Computed values

- Mg$_7$Si$_2$B$_{10}$ (No. 187): DFT (r2SCAN) ratio of the second-greatest to the greatest of the three principal plasma energies 1, share of sunlight that a flat surface absorbs 30 %, transmittance of daylight through a film 10 nm thick 47 %, plasmonic quality −ε1/ε2 at 633 nm 1.51, reflectance at 633 nm 70 %, contrast of the reflectance between polarisations at 633 nm 25 points